Within r²SCAN+rVV10, Hg₁₉As₁₀Br₁₈ (#2) is found to have a mass density of 7.52 g cm⁻³, a decomposition energy ΔEd (compound minus competing phases) of -4 meV per atom and an E_coh per atom of 1.91 eV per atom.
Within r²SCAN, Cd₂BiSbO₆ (#146) is found to have a mass density of 7.84 g cm⁻³, a decomposition energy ΔEd (compound minus competing phases) of 25 meV per atom and an E_coh per atom of 3.80 eV per atom.
Within r²SCAN, TaHf₇Mg₁₆O₃₂ (#12) is found to have a mass density of 5.43 g cm⁻³, a decomposition energy ΔEd (compound minus competing phases) of 103 meV per atom and an E_coh per atom of 6.23 eV per atom.
Within r²SCAN, Pt₂Sc₄GeAs (#6) is found to have a mass density of 7.78 g cm⁻³, a decomposition energy ΔEd (compound minus competing phases) of 67 meV per atom, an E_coh per atom of 5.51 eV per atom and a density of states at the Fermi level of 0.55 per eV per atom.
Within r²SCAN, Pd₁₃Ge₂ (#2) is found to have a mass density of 11.33 g cm⁻³, a decomposition energy ΔEd (compound minus competing phases) of 32 meV per atom, an E_coh per atom of 4.29 eV per atom and a density of states at the Fermi level of 0.65 per eV per atom.
Within r²SCAN, Pd₁₀Ba₂H (#35) is found to have a mass density of 9.42 g cm⁻³, a decomposition energy ΔEd (compound minus competing phases) of -5 meV per atom, an E_coh per atom of 4.01 eV per atom and a density of states at the Fermi level of 0.86 per eV per atom.
Co₄Fe (#87) was studied in r²SCAN, where its mass density equals 8.70 g cm⁻³, its decomposition energy ΔEd (compound minus competing phases) equals 7 meV per atom, its E_coh per atom equals 4.80 eV per atom and its density of states at the Fermi level equals 0.73 per eV per atom.
Within r²SCAN+rVV10, ZnInGeAs3 (I-42d) is found to have a mass density of 5.47 g cm⁻³, a decomposition energy ΔEd (compound minus competing phases) of 26 meV per atom and an E_coh per atom of 3.17 eV per atom.
Ga3AsTeSe2 (Cm) was studied in r²SCAN+rVV10, where its mass density equals 5.31 g cm⁻³, its decomposition energy ΔEd (compound minus competing phases) equals 27 meV per atom and its E_coh per atom equals 3.39 eV per atom.
Within PBEsol, GaTa₃C (#63) is found to have a mass density of 14.42 g cm⁻³, a decomposition energy ΔEd (compound minus competing phases) of -4 meV per atom and a density of states at the Fermi level of 0.40 per eV per atom.
covellite CuS (no spin) was studied in r²SCAN, where its mass density equals 4.74 g cm⁻³, its E_coh per atom equals 3.70 eV per atom and its density of states at the Fermi level equals 0.281 per eV per atom. As measured, CuS (P63/mmc) has a cohesive energy of 670.2 kJ/mol (298.15 K, atomisation enthalpy at 298 K). As measured, CuS (covellite, P63/mmc) has a density of 4.68 g/cm³ (specific gravity).
Rb3OCl (Pnma) was studied in r²SCAN+rVV10, where its mass density equals 3.59 g cm⁻³, its decomposition energy ΔEd (compound minus competing phases) equals -4 meV per atom and its E_coh per atom equals 2.93 eV per atom.
Within r²SCAN, TiGa₄O₈ (#12) is found to have a mass density of 5.21 g cm⁻³, a decomposition energy ΔEd (compound minus competing phases) of 5 meV per atom and an E_coh per atom of 5.35 eV per atom.
Sr₃AsN (#221) was studied in r²SCAN+rVV10, where its mass density equals 4.49 g cm⁻³, its decomposition energy ΔEd (compound minus competing phases) equals 27 meV per atom and its E_coh per atom equals 3.85 eV per atom.
Within PBEsol, AgLaSi₂ (#63) is found to have a mass density of 6.37 g cm⁻³, a decomposition energy ΔEd (compound minus competing phases) of -11 meV per atom and a density of states at the Fermi level of 0.27 per eV per atom.
Within r²SCAN0, VBa₂₄Si₇O₄₀ (#119) is found to have a mass density of 5.82 g cm⁻³ and a decomposition energy ΔEd (compound minus competing phases) of 1 meV per atom.
Within r²SCAN, PaScTc2 (Fm-3m) is found to have a mass density of 10.67 g cm⁻³, a decomposition energy ΔEd (compound minus competing phases) of -26 meV per atom, an E_coh per atom of 6.09 eV per atom and a density of states at the Fermi level of 0.65 per eV per atom.
InHgCuTe₃ (#20) was studied in r²SCAN+rVV10, where its mass density equals 6.71 g cm⁻³, its decomposition energy ΔEd (compound minus competing phases) equals 1 meV per atom and its E_coh per atom equals 2.76 eV per atom.
Within r²SCAN, Al₁₇Ge₆O₄₀As (#6) (no spin) is found to have a mass density of 3.69 g cm⁻³ and an E_coh per atom of 5.90 eV per atom.
Within r²SCAN+rVV10, MoSi2-type ReSi₂ is found to have a mass density of 10.33 g cm⁻³, an E_coh per atom of 6.05 eV per atom and a density of states at the Fermi level of 0.393 per eV per atom. In experiments on ReSi2 (I4/mmm), the density is 10.7 g/cm³ (MoSi2 type (C11b), X-ray density).
Within r²SCAN+rVV10, Sc₂LaTe₄ (#63) is found to have a mass density of 5.86 g cm⁻³, a decomposition energy ΔEd (compound minus competing phases) of 33 meV per atom, an E_coh per atom of 4.81 eV per atom and a density of states at the Fermi level of 0.47 per eV per atom.
TiTaSi (P-62m) was studied in r²SCAN, where its mass density equals 9.09 g cm⁻³, its E_coh per atom equals 6.43 eV per atom and its density of states at the Fermi level equals 0.59 per eV per atom.
Within r²SCAN+D4, Y₃C (#166) is found to have a mass density of 4.48 g cm⁻³, a decomposition energy ΔEd (compound minus competing phases) of 55 meV per atom and a density of states at the Fermi level of 0.55 per eV per atom.
OsBa₃N₃ (#176) was studied in r²SCAN+rVV10, where its mass density equals 6.67 g cm⁻³, its decomposition energy ΔEd (compound minus competing phases) equals -105 meV per atom and its E_coh per atom equals 4.96 eV per atom.